Calculated properties

## PdPt2Ge4 [R-3m], (11-20) facet, 6.0 Å thick layer
AM05 results
density of states within about 0.2 eV of the Fermi energy: 0.467 states/eV per atom

## GaZn2La3 [Cmmm]
DFT (r2SCAN) results
density of states within about 0.2 eV of the Fermi energy: 1.054 states/eV per atom

## In3Sc2Ca [P4/mmm], (110) facet, 10.1 Å thick layer
HSE12s results
remark: doubtful
density of states within about 0.2 eV of the Fermi energy: 0.485 states/eV per atom

## GaTi3C [P4/mbm], (100) facet, 8.7 Å thick layer
DFT (r2SCAN) results
density of states within about 0.2 eV of the Fermi energy: 0.872 states/eV per atom

## B2 TiRu [Pm-3m], (110) surface, 6.5 Å film
DFT (r2SCAN) results
density of states within about 0.2 eV of the Fermi energy: 0.657 states/eV per atom

## CuAuSi [F-43m], (110) facet, 6.1 Å thick layer
hybrid DFT (HSE06) results
density of states within about 0.2 eV of the Fermi energy: 0.310 states/eV per atom

## AlTi4GeN2 [P-6m2]
DFT (PBEsol) results
density of states within about 0.2 eV of the Fermi energy: 0.448 states/eV per atom
shear modulus (VRH average): 115.6 GPa
Hill-averaged Young's modulus: 284.0 GPa
single-crystal elastic constant C11: 307.3 GPa
single-crystal elastic constant C12: 94.27 GPa
single-crystal elastic constant C13: 112.9 GPa

## Sn2Pd8Pt, (001)-cut slab, around 12 Å in thickness, indices relative to the ordered structure's axes
r2SCAN-L results
density of states within about 0.2 eV of the Fermi energy: 0.586 states/eV per atom

## IrSc2Mg [P4/mmm], (110) facet, 17.6 Å thick layer
DFT (PBEsol) results
remark: doubtful
density of states within about 0.2 eV of the Fermi energy: 0.664 states/eV per atom

## VSnS4 [P2/c], sheet, 2 layers
DFT (LDA) results
density of states within about 0.2 eV of the Fermi energy: 0.347 states/eV per atom
maximum site-projected spin moment: 0.893 Bohr magnetons

## PtIr [I41/amd], (001) facet, 15.5 Å thick layer
DFT (LDA) results
density of states within about 0.2 eV of the Fermi energy: 1.260 states/eV per atom

## Ag3RuSc4 [P4/mmm], (110) facet, 9.2 Å thick layer
DFT (r2SCAN) results
density of states within about 0.2 eV of the Fermi energy: 0.812 states/eV per atom

## Pt2Zn4AlSi [P-6m2], (11-20) surface, 6.3 Å film
hybrid DFT (HSE06) results
density of states within about 0.2 eV of the Fermi energy: 0.304 states/eV per atom

## Rh2W [I41/amd], (001) facet, 11.5 Å thick layer
hybrid DFT (HSE06) results
density of states within about 0.2 eV of the Fermi energy: 0.637 states/eV per atom

## NiRu3Y4, (100)-cut slab, ~7 Å slab cut parallel to the {110} planes of the cubic parent structure
hybrid DFT (HSE06) results
density of states within about 0.2 eV of the Fermi energy: 0.695 states/eV per atom

## Ni2Si [Fm-3m]
DFT (PBEsol) results
density of states within about 0.2 eV of the Fermi energy: 0.685 states/eV per atom
avg. Fermi velocity vF: 4.385 10⁵ m/s

## Ti [R-3m]
HSE12s results
density of states within about 0.2 eV of the Fermi energy: 0.747 states/eV per atom
avg. Fermi velocity vF: 3.645 10⁵ m/s

## MnP-type NiSi [Pnma], (001) facet, 8.3 Å thick layer
hybrid DFT (HSE06) results
density of states within about 0.2 eV of the Fermi energy: 0.295 states/eV per atom

## ZnMg5 [P4/mmm]
r2SCAN-L results
density of states within about 0.2 eV of the Fermi energy: 0.423 states/eV per atom

## ZnCuTi4 [P4/mmm], (110) facet, 6.2 Å thick layer
DFT (PBEsol) results
density of states within about 0.2 eV of the Fermi energy: 1.716 states/eV per atom

## LaPtPdIn [P63mc]
optB86b-vdW results
density of states within about 0.2 eV of the Fermi energy: 0.529 states/eV per atom

## Ti2Mo6Al [C2/m], (110) surface, 8.3 Å film
v2-sregTM results
density of states within about 0.2 eV of the Fermi energy: 1.009 states/eV per atom

## InZrSeS [R3m]
SCAN+rVV10 results
density of states within about 0.2 eV of the Fermi energy: 0.470 states/eV per atom
avg. Fermi velocity vF: 4.585 10⁵ m/s

## Ti3NSe [Cmcm], (110) surface, 9.2 Å film
mBEEF results
density of states within about 0.2 eV of the Fermi energy: 0.558 states/eV per atom